DFT results

* fcc Rh Σ59(553)/[1-10] symmetric tilt boundary: r²SCAN largest interstitial void radius, measured to the nearest nucleus 2.16 Å
* tetragonal (P42/nmc) Hf0.5Zr0.5O2 with Te on 12.5% of the cation sites, stress-free, one quasi-random Hf14Zr14Te4O64 cell: r²SCAN+rVV10 (remark: not checked against measurements; the tetragonal cell is distorted, and is tetragonal only on average) shortest pseudocubic lattice parameter 5.118 Å, intermediate pseudocubic lattice parameter 5.137 Å, longest edge of the pseudocubic cell 5.233 Å
* a-Ga-Zn-O (Ga:Zn = 1:5) containing an H_i defect, model 2 (150 atoms/cell): HSE (remark: a learned potential made the glass; the activation energy is too high, to judge by measurements) long-range diffusion barrier relative to the most stable site, q = +1 1.35 eV
* theta-Al2O3, V_Al, charge -2, spin 1/2, on the Al site with 4 O at a mean 1.77 Å, about Cs symmetry, nucleus: O with 2 Al at 1.89 to 1.90 Å, with the most spin: DD-PBE0 on HSE06 geometries Fermi contact hyperfine coupling a_iso of ¹⁷O -53.5 MHz, electron–nuclear dipolar coupling constant T for ¹⁷O (A∥ = A_iso + 2T) -135 MHz, electric quadrupole interaction constant eQV_zz/h of O-17 -15.8 MHz, atomic spin population (Voronoi partitioning) 0.919 electrons
* Cl adsorbed on clean Cu(100), coverage 15.8 nm⁻², simulation cell with a 1.01 nm² cross-section parallel to the surface: r²SCAN+rVV10 (remark: a rebuilt layer, which a real surface needn't reach) mean Bader charge before modification of surface Cu bonded to 1 Cl of the added atoms 0.00 e, ⟨q_Bader⟩ after modification, surface Cu coordinated by 1 added Cl 0.17 e, average initial length of the Cu–Cu back bonds left unbroken by the modification, for surface Cu atoms that bond to 1 added Cl 2.511 Å, average backbond length to Cu after the modification for surface Cu bound to 1 of the added Cl (intact backbonds only) 2.511 Å
* the gas-phase dissociative ionization e⁻ + OsO2F → OsOF + O⁺ + 2 e⁻: r²SCAN-D4//ωB97X-D3(BJ) (remark: not checked against measurements) thermochemical threshold Eth(0 K) 20.48 eV
* amorphous oxide of indium, silicon and zinc, metal atomic ratio 3:1:2: HSE (remark: a learned potential made the glass; not checked against measurements) In share of the LUMO 33 %, Si share of the LUMO 2 %, Zn share of the LUMO 13 %, O share of the LUMO 52 %
* the gas-phase reaction Al(C2H5)3 → Al(C2H5) + CH3CH2CH2CH3: ωB97M-V//PBE0-D3(BJ) (remark: not checked against measurements) reaction enthalpy at 298 K 117.8 kJ/mol
* surface reaction CH3OH(ads) → CH3O(ads) + H(ads) on Cp-covered Mo(110) (2.3 Cp nm⁻²), 1.75 nm² of surface per periodic cell: r²SCAN+rVV10//rev-vdW-DF2 (remark: the same calculation in rev-vdW-DF2 missed its lab check on clean surfaces' barriers; the barrier may be too high, as the path starts above the reactants' lowest state; any barrier to entering the layer is left out) transition-state level on the energy profile, with the gas-phase reactant as zero -0.43 eV
* tantalum-doped monoclinic ZrO2, S.G. P21/c, cation-site fractions 12.5% Ta and 3.12% compensating vacancies, fully relaxed, single Zr27Ta4O64 SQS: DFT-LDA direction-averaged clamped-strain static permittivity 20.0, ε_min^S (static, smallest principal value) 16.4, intermediate principal clamped static permittivity ε^S 21.0, largest principal static εr at constant strain 22.6
* slab of Ge(111) whose top-layer atoms are each capped with one Br, etch step (*Ge)3GeBr + HBr(g) → (*Ge)2GeBr2 + *GeH (HBr breaking the Ge-Ge back bond), computational cell spanning 1.25 nm² in the surface plane: rev-vdW-DF2//r²SCAN+rVV10 (remark: not checked against measurements) adsorption energy E_ads before reaction (negative = exothermic) -0.19 eV, reaction energy from separated reactants to product 1.84 eV
* hexagonal AlN (space group P63mc), cleavage fracture along a (10-10) sheet of H_i defects, WZ phase, H coverage of the plane 12.95 nm⁻² = 2 per 1×1 surface cell, cell charge q = 0, interlayer distance at the cut 1.79 Å, both surfaces Al–N terminated: r²SCAN+rVV10 on r²SCAN geometries (remark: not checked against measurements; may depend on the slab's thickness; the guests' form in the crystal is probably only metastable) E_seg per H atom (bulk → relaxed cleavage surface, negative values weaken cohesion) -2.21 eV, relative shift of the relaxed separation work from the pure-crystal value -87.5 %, relaxed cleavage energy (sum over both faces) 0.657 J/m2
* single O adatom on the adsorbate-free Ti-terminated TiN(111) face: transition-state theory on rev-vdW-DF2 (remark: the same calculation in r2SCAN+rVV10 missed its lab check on barriers; the program warned about an electronic state) adatom hop rate per path along the easy diffusion direction at 25 °C 11000 s⁻¹, adatom hop rate per path along the easy diffusion direction at 100 °C 620000 s⁻¹, adatom hop rate per path along the easy diffusion direction at 250 °C 6.4e+07 s⁻¹, adatom hop rate per path along the easy diffusion direction at 400 °C 8.3e+08 s⁻¹
* gaseous SnFI2, name: fluorodiiodotin: r²SCAN-D4//ωB97X-D3(BJ) (remark: not checked against measurements; probably a little low, as the bonds to iodine come out too short) vertical electron affinity 3.08 eV, first VDE of the corresponding monoanion 3.93 eV
* isolated slab with 6 metal-atom layers built from bulk ferroelectric Pca21 Hf0.5Zr0.5O2 in the (100) orientation, polar c axis, alternating Hf and Zr planes, under -1.5% biaxial strain, clean surfaces: r²SCAN+rVV10 (remark: not checked against measurements) effective coordination number in cation layer 1, counted from the positively polarized surface 4.9, effective coordination number in cation layer 2, counted from the positively polarized surface 6.2, effective coordination number in cation layer 3, counted from the positively polarized surface 6.6, effective coordination number in cation layer 4, counted from the positively polarized surface 6.6, effective coordination number in cation layer 5, counted from the positively polarized surface 6.2, effective coordination number in cation layer 6, counted from the positively polarized surface 4.8
* cubic Y2O3 (space group Ia-3), interstitial N: r²SCAN (remark: the spin is unsure; a lower state may be missing) number of unpaired electrons in the +3 charge state 0.0, number of unpaired electrons in the +2 charge state 1, number of unpaired electrons in the 0 charge state 1, number of unpaired electrons in the -1 charge state 0.0, μ_N in the PAW sphere at defect charge state q = +2 0.46 μB, μ_N in the PAW sphere at defect charge state q = 0 0.41 μB